elemental silicon (Fd-3m, #227), interstitial Be at the perfect 60° dislocation, Burgers vector 1/2⟨110⟩, line along ⟨110⟩, glide plane (111), core structure: glide set, with a 5/7 ring and its core atoms paired along the line, one defect per 15.4 Å of line; HSE06 on r²SCAN geometries (remark: the same calculation in r2SCAN missed its lab check); binding energy to the dislocation (positive if they attract, Fermi level at mid-gap, charge 0 at the core and +1 in the bulk): 1.39 eV; binding energy to the dislocation (positive if they attract, charge 0): 1.70 eV
GaN (P63mc), F on N's site at the perfect basal screw dislocation, Burgers vector 1/3⟨11-20⟩, line along ⟨11-20⟩, core structure: shuffle set, in the middle of a six-membered ring, one defect per 12.7 Å of line; dielectric-dependent r²SCAN hybrid on r²SCAN geometries (remark: the same calculation in r2SCAN missed its lab check in Si); binding energy to the dislocation (positive if they attract, charge +2): 1.52 eV